Simulation summary

formula; system; theory; remark; min. Si-Ti bond distance [Å]; longest Si–Ti bond length [Å]; substrate–adsorbate bond distance d(Si–Ta) [Å]
pristine (001) facet of C54-type TiSi2; "surface Si atom (bonded to 4 Ti, and to Ta of the adsorbate; 0.1 Å above the adsorbate-free surface's top heavy atom) beside reacted Ta(NMe2)5 (split into C8H24N4Ta (on Si and Ti) and C2H6N (on Ti)), coverage = 0.64/nm2"; r²SCAN+rVV10; "the thin slab distorts; the surface is metastable, as it has a lower form; other products may be lower"; 2.62; 2.80; 2.64